Simulation summary

We ran r2SCAN on Cu<sub>2</sub>CaO<sub>2</sub> (I4<sub>1</sub>/amd) and found that its energy of formation is -1.54 eV per atom.

We ran r2SCAN+rVV10 on CaAl2TaS6 (P-1) and found that its net moment is 0.00 μB per atom.

We ran rev-vdW-DF2 on Pd<sub>2</sub>SiS<sub>4</sub> (P4/nmm) and found that its density is 4.28 g/cm³ and its energy above competing phases is 58 meV/atom.

We ran r2SCAN on BeSi<sub>2</sub>O<sub>5</sub> (Pnma) and found that its volume is 8.9 Å³ per atom.

When NiMgLaN<sub>3</sub> (Pmmn) is calculated with r2SCAN, the net moment is 0.34 μB per atom.

We ran UppASD on a fit to orders in HSE06 on ZnMn<sub>2</sub>As<sub>2</sub> (P4<sub>2</sub>/nmc) and found that its Néel temperature that the spin dynamics takes is 398 K, its frequency of the highest magnons at 300 K is 26.8 THz and its width of the highest magnons' line at 300 K is 3.0 THz.

When AgPd<sub>5</sub>Ni<sub>3</sub> (I4mm) is calculated with PBEsol+DMFT at 600 K with a fixed double counting, the magnetic ions' share of the states at the poorer edge of the gap by DMFT, taken as 0 if there is no gap or a wide band sets it is 0.00 %.

We ran r2SCAN+U+rVV10 on SnFeLaO<sub>5</sub> (P2<sub>1</sub>2<sub>1</sub>2<sub>1</sub>) and found that its calculated band gap is 2.72 eV.

We ran PBEsol on TaTiMgNaO<sub>6</sub> (R3) and found that its energy of formation is -2.82 eV per atom.

When Ge2TaO6 (Pc) is calculated with r2SCAN, the energy above competing phases is 44 meV/atom.

When Cu6NiAl7Te14 (P-4m2) is calculated with r2SCAN, the energy of formation is -0.40 eV per atom.

When AlZnIr<sub>4</sub>Fe<sub>2</sub> (P4/mmm) is calculated with r2SCAN, the density is 14.95 g/cm³, the energy above competing phases is -11 meV/atom, the cohesive energy is 5.82 eV/atom and the states at Fermi level is 0.15 per eV per atom.